{"formula": "Mg₂CdZn₃O₆", "sg": "#146", "case": "neutral Zn vacancy (V_Zn), 24-atom cell", "xc": "HSE06+D3(BJ)", "computed maximum bandgap in the neighbourhood of the Fermi energy [eV]": 1.677, "computed energy separation between the highest filled and lowest empty states [eV]": 0.000, "net spin magnetic moment per cell [μB]": 2, "maximum local spin moment [μB]": 0.592}
{"formula": "Ga₅AlN₆", "sg": "#156", "case": "C-for-N substitution (C_N) (site 6 of 6), 1 in 18", "xc": "rSCAN", "computed maximum bandgap in the neighbourhood of the Fermi energy [eV]": 2.317, "computed energy separation between the highest filled and lowest empty states [eV]": 0.000}
{"formula": "MnFe₃(010) surface", "sg": "#65", "case": "3.9 Å film", "xc": "DFT (LDA)", "remark": "doubtful", "E_vac − EF [eV]": 5.17}
{"formula": "rock salt tin selenide", "xc": "DFT-PBEsol", "cell length a [angstrom]": 5.956, "crystal density [g cm⁻³]": 6.214, "⟨dNN⟩ [angstrom]": 2.978, "average distance between Sn and its 6 nearest neighbours [angstrom]": 2.978, "observed": "a = 6.02 Å (cF8); SnSe (orthorhombic, Pnma): density 6.18 g/cm³"}
{"formula": "manganese telluride(110) surface", "sg": "#225", "case": "7.9 Å film", "xc": "PET-OMat-S (machine-learned potential)", "remark": "not the ground state", "surface formation energy [J m⁻²]": 0.47}
{"formula": "RuRhCoAl₃(010) surface", "sg": "#38", "case": "10.3 Å film", "xc": "DFT-PBEsol", "average DOS within approximately ±0.2 eV of the Fermi level [states/eV per atom]": 0.531}
{"formula": "Sn₃SeS₅", "sg": "#146", "case": "two-dimensional (2D) nanosheet, 2 layers", "xc": "PBE+D3(BJ)", "energy of cleavage [J m⁻²]": 0.34}
{"formula": "Ge₄STeSe₂", "sg": "#6", "xc": "rVV10", "me* [mₑ]": 0.24}
{"formula": "Zr2O2STe", "sg": "P21", "xc": "DFT (LDA)", "min. optical phonon freq. at Γ (imag. as negative) [cm^-1]": 109.8}
{"formula": "Al₃PAs₂", "sg": "#119", "case": "Sn-for-Al substitution (Sn_Al) (next to 4 As), 1 in 15", "xc": "DFT-r2SCAN", "substitution energy E_sub [eV]": 2.24}
{"formula": "WMoGe₂Si₂", "sg": "#99", "case": "Mn-for-W substitution (Mn_W), 1 in 4", "xc": "AM05", "average DOS within approximately ±0.4 eV of the Fermi level [states/eV per atom]": 0.232, "spin polarisation near the Fermi level [%]": 5.94, "net spin magnetic moment per cell [μB]": 0.749, "maximum local spin moment [μB]": 0.838}
{"formula": "Li2RhGa", "sg": "F-43m", "case": "(110) surface, 8.4 Å film", "xc": "DFT (LDA)", "average DOS within approximately ±0.2 eV of the Fermi level [states/eV per atom]": 0.436}
{"formula": "MgCuPI", "sg": "#25", "xc": "LAK", "remark": "doubtful", "average DOS within approximately ±0.4 eV of the Fermi level [states/eV per atom]": 0.371}
{"formula": "α-quartz BeF2", "sg": "P3121", "case": "(0001) surface, 12.2 Å film", "xc": "PW91", "remark": "doubtful: it includes the strain energy of another functional's geometry", "surface formation energy [J m⁻²]": 0.83}
{"formula": "rhombohedral LaAlO3", "sg": "R-3c", "case": "(11-20) surface, 10.7 Å film", "xc": "r2SCAN+D3(BJ)-ATM", "ionisation energy [eV]": 6.46}
{"formula": "LiMg₁₄Sn", "sg": "#38", "case": "neutral Mg vacancy (V_Mg) (site 6 of 7), 32-atom cell", "xc": "DFT-r2SCAN", "mean radial shift ⟨Δr⟩ of the defect's first neighbours (negative if inward) [angstrom]": -0.036, "greatest distance moved by any host atom [angstrom]": 0.085}
{"formula": "Y3TlP4", "sg": "Pm-3m", "case": "neutral Y vacancy, 32-atom cell", "xc": "revTPSS", "average DOS within approximately ±0.4 eV of the Fermi level [states/eV per atom]": 0.240}
{"formula": "GeSb₂Se₄", "sg": "#160", "case": "two-dimensional (2D) nanosheet, 1 layer", "xc": "DFT-HSE06", "remark": "doubtful", "electron affinity χ [eV]": 4.68}
{"formula": "SnSi₃O₈", "sg": "#12", "xc": "SevenNet-l3i5 (machine-learned potential)", "mean atomic volume [Å³/atom]": 9.0}
{"formula": "LaB₅C", "sg": "#99", "case": "neutral La vacancy (V_La), 56-atom cell, from the pure elements", "xc": "PET-MAD-S 1.6 (machine-learned potential)", "formation enthalpy [eV]": 2.26}
{"formula": "MnP-type nickel monosilicide(100) surface", "case": "5.1 Å film", "xc": "DFT-PBEsol", "surface formation energy [J m⁻²]": 2.40}
{"formula": "corundum-type indium oxide(0001) surface", "sg": "#167", "case": "4.9 Å film", "xc": "DFT-PBE", "ionisation energy [eV]": 5.59, "observed": "In2O3 (Ia-3): ionisation energy 8.15 eV"}
{"formula": "In2ScAlAs4", "sg": "P3m1", "case": "(11-20) surface, 8.4 Å film", "xc": "DFT-PBEsol", "⟨dNN⟩ [angstrom]": 2.538, "film thickness measured between the outermost atomic centers [angstrom]": 6.974, "minimum nearest-neighbour distance [angstrom]": 2.410}
{"formula": "Cd₆SSe₅", "sg": "#156", "case": "neutral Cd vacancy (V_Cd) (site 5 of 6), 36-atom cell", "xc": "PW91", "remark": "doubtful: the moment doesn't fit the electron count, so bands are partly filled on this k-mesh", "net spin magnetic moment per cell [μB]": 1.233, "maximum local spin moment [μB]": 0.123}